DFT results

Mo(CH2CHCH2)(CO)2 adsorbed on Mo(321) was studied in rev-vdW-DF2, where its shortest bond from adsorbate Mo to surface Mo equals 2.62 Å, its shortest bond from adsorbate C to surface Mo equals 2.16 Å, its shortest bond from adsorbate O to surface Mo equals 2.12 Å, its longest Mo-C bond length within the adsorbate equals 2.42 Å, its longest C-C bond length within the adsorbate equals 1.50 Å and its longest C-O bond length within the adsorbate equals 1.41 Å.
MoO2(NH3)Cl(ads) on β-Mo2N(001) (Mo/N-term.) was studied in rev-vdW-DF2 (remark: some starts fell apart, so it may be short-lived), where its shortest bond from adsorbate Mo to surface Mo equals 2.73 Å, its shortest bond from adsorbate Cl to surface Mo equals 2.50 Å, its shortest bond from adsorbate O to surface Mo equals 1.99 Å, its Mo-Cl bond length within the adsorbate equals 2.51 Å, its Mo-N bond length within the adsorbate equals 2.30 Å and its longest N-H bond length within the adsorbate equals 1.03 Å.